Relaxed structures from a DFT study of ZrN (Fm-3m); under a constant hydrostatic tension of 2 GPa, in tension along [100]

They can include metastable forms, forms that only their symmetry keeps from distorting, and reference structures, such as a clean host or a free molecule. Many lattices were held, and may come from another functional.

The crystal (ZrN), relaxed in r2SCAN with its tensile strain held at 1% and its other strains free, under a hydrostatic tension of 2 GPa:
{"group": "I4/mmm", "cell": {"a": 3.245, "c": 4.644}, "sites": [["N", "2b", 0, 0, 0.5], ["Zr", "2a", 0, 0, 0]]}

The crystal (ZrN), relaxed in r2SCAN with its tensile strain held at 2.5% and its other strains free, under a hydrostatic tension of 2 GPa:
{"group": "I4/mmm", "cell": {"a": 3.237, "c": 4.713}, "sites": [["N", "2b", 0, 0, 0.5], ["Zr", "2a", 0, 0, 0]]}

The crystal (ZrN), relaxed in r2SCAN with its tensile strain held at 5% and its other strains free, under a hydrostatic tension of 2 GPa:
{"group": "I4/mmm", "cell": {"a": 3.226, "c": 4.828}, "sites": [["N", "2b", 0, 0, 0.5], ["Zr", "2a", 0, 0, 0]]}

The crystal (ZrN), relaxed in r2SCAN with its tensile strain held at 7.5% and its other strains free, under a hydrostatic tension of 2 GPa:
{"group": "I4/mmm", "cell": {"a": 3.215, "c": 4.943}, "sites": [["N", "2b", 0, 0, 0.5], ["Zr", "2a", 0, 0, 0]]}

The crystal (ZrN), relaxed in r2SCAN with its tensile strain held at 10% and its other strains free, under a hydrostatic tension of 2 GPa:
{"group": "I4/mmm", "cell": {"a": 3.205, "c": 5.058}, "sites": [["N", "2b", 0, 0, 0.5], ["Zr", "2a", 0, 0, 0]]}

The crystal (ZrN), relaxed in r2SCAN with its tensile strain held at 15% and its other strains free, under a hydrostatic tension of 2 GPa:
{"group": "I4/mmm", "cell": {"a": 3.182, "c": 5.288}, "sites": [["N", "2b", 0, 0, 0.5], ["Zr", "2a", 0, 0, 0]]}

The crystal (ZrN), relaxed in r2SCAN with its tensile strain held at 12.5% and its other strains free, under a hydrostatic tension of 2 GPa:
{"group": "I4/mmm", "cell": {"a": 3.194, "c": 5.173}, "sites": [["N", "2b", 0, 0, 0.5], ["Zr", "2a", 0, 0, 0]]}

The crystal (ZrN), relaxed in PBEsol with its tensile strain held at 1% and its other strains free, under a hydrostatic tension of 2 GPa:
{"group": "I4/mmm", "cell": {"a": 3.222, "c": 4.61}, "sites": [["N", "2b", 0, 0, 0.5], ["Zr", "2a", 0, 0, 0]]}

The crystal (ZrN), relaxed in PBEsol with its tensile strain held at 2.5% and its other strains free, under a hydrostatic tension of 2 GPa:
{"group": "I4/mmm", "cell": {"a": 3.215, "c": 4.679}, "sites": [["N", "2b", 0, 0, 0.5], ["Zr", "2a", 0, 0, 0]]}

The crystal (ZrN), relaxed in PBEsol with its tensile strain held at 5% and its other strains free, under a hydrostatic tension of 2 GPa:
{"group": "I4/mmm", "cell": {"a": 3.204, "c": 4.793}, "sites": [["N", "2b", 0, 0, 0.5], ["Zr", "2a", 0, 0, 0]]}

The crystal (ZrN), relaxed in PBEsol with its tensile strain held at 7.5% and its other strains free, under a hydrostatic tension of 2 GPa:
{"group": "I4/mmm", "cell": {"a": 3.195, "c": 4.907}, "sites": [["N", "2b", 0, 0, 0.5], ["Zr", "2a", 0, 0, 0]]}

The crystal (ZrN), relaxed in PBEsol with its tensile strain held at 10% and its other strains free, under a hydrostatic tension of 2 GPa:
{"group": "I4/mmm", "cell": {"a": 3.185, "c": 5.021}, "sites": [["N", "2b", 0, 0, 0.5], ["Zr", "2a", 0, 0, 0]]}

The crystal (ZrN), relaxed in PBEsol with its tensile strain held at 15% and its other strains free, under a hydrostatic tension of 2 GPa:
{"group": "I4/mmm", "cell": {"a": 3.163, "c": 5.25}, "sites": [["N", "2b", 0, 0, 0.5], ["Zr", "2a", 0, 0, 0]]}

The crystal (ZrN), relaxed in PBEsol with its tensile strain held at 12.5% and its other strains free, under a hydrostatic tension of 2 GPa:
{"group": "I4/mmm", "cell": {"a": 3.174, "c": 5.135}, "sites": [["N", "2b", 0, 0, 0.5], ["Zr", "2a", 0, 0, 0]]}

The crystal (ZrN), relaxed in RPBE with its tensile strain held at 1% and its other strains free, under a hydrostatic tension of 2 GPa:
{"group": "I4/mmm", "cell": {"a": 3.269, "c": 4.678}, "sites": [["N", "2b", 0, 0, 0.5], ["Zr", "2a", 0, 0, 0]]}

The crystal (ZrN), relaxed in RPBE with its tensile strain held at 2.5% and its other strains free, under a hydrostatic tension of 2 GPa:
{"group": "I4/mmm", "cell": {"a": 3.261, "c": 4.748}, "sites": [["N", "2b", 0, 0, 0.5], ["Zr", "2a", 0, 0, 0]]}

The crystal (ZrN), relaxed in RPBE with its tensile strain held at 5% and its other strains free, under a hydrostatic tension of 2 GPa:
{"group": "I4/mmm", "cell": {"a": 3.249, "c": 4.864}, "sites": [["N", "2b", 0, 0, 0.5], ["Zr", "2a", 0, 0, 0]]}

The crystal (ZrN), relaxed in RPBE with its tensile strain held at 7.5% and its other strains free, under a hydrostatic tension of 2 GPa:
{"group": "I4/mmm", "cell": {"a": 3.239, "c": 4.98}, "sites": [["N", "2b", 0, 0, 0.5], ["Zr", "2a", 0, 0, 0]]}

The crystal (ZrN), relaxed in RPBE with its tensile strain held at 10% and its other strains free, under a hydrostatic tension of 2 GPa:
{"group": "I4/mmm", "cell": {"a": 3.227, "c": 5.095}, "sites": [["N", "2b", 0, 0, 0.5], ["Zr", "2a", 0, 0, 0]]}

The crystal (ZrN), relaxed in RPBE with its tensile strain held at 15% and its other strains free, under a hydrostatic tension of 2 GPa:
{"group": "I4/mmm", "cell": {"a": 3.204, "c": 5.327}, "sites": [["N", "2b", 0, 0, 0.5], ["Zr", "2a", 0, 0, 0]]}

The crystal (ZrN), relaxed in RPBE with its tensile strain held at 12.5% and its other strains free, under a hydrostatic tension of 2 GPa:
{"group": "I4/mmm", "cell": {"a": 3.215, "c": 5.211}, "sites": [["N", "2b", 0, 0, 0.5], ["Zr", "2a", 0, 0, 0]]}
